At the r2SCAN+rVV10 level, an isolated Pd adatom on Mo(110) shows a nearest-neighbour distance to Mo at the saddle point for the most facile hop of 2.50 Å, an adatom height at the transition state of the easiest hop, relative to the clean surface's outermost atom of 2.02 Å, a net atomic charge from Bader analysis at the saddle of the easiest hop of -0.51 e and an absolute Hirshfeld spin moment of the adatom at the saddle point of the easiest hop of 0.00 Bohr magnetons.